First-principles data

When Li2PbPAs in P4mm, no. 99 is calculated with DFT-LDA, the ΔE_f is -0.1 eV/atom.
We ran DFT (PBE) on MnFe3 in Cmmm, no. 65 (remark: doubtful: it includes the strain energy of another functional's geometry) and found that its ΔE_f is 0.1 eV/atom.
We ran DFT (r2SCAN) on Ba3Si2 in P43212, no. 96 (remark: doubtful: it includes the strain energy of another functional's geometry) and found that its ΔE_f is -0.5 eV/atom.
We ran DFT (PBE) on GeSi11 in Cm, no. 8 (remark: doubtful: it includes the strain energy of another functional's geometry) and found that its ΔE_f is 0.0 eV/atom.
When GaAl4As4Bi in R3m is calculated with rSCAN (remark: doubtful: it includes the strain energy of another functional's geometry), the ΔE_f is -0.5 eV/atom.
We ran SCAN on PdS2 in P63/mmc, no. 194 (remark: doubtful: it includes the strain energy of another functional's geometry) and found that its ΔE_f is 0.0 eV/atom. When PdS2 (Pbca) is measured, the formation enthalpy is -81.2 kJ/mol (298 K).
We ran SevenNet-0 (machine-learned potential) on CuZnO2 in P3m1, no. 156 and found that its ΔE_f is -0.9 eV/atom.
We ran DFT (PBE) on TaNbMo2P4 in Amm2, no. 38 and found that its ΔE_f is -0.8 eV/atom.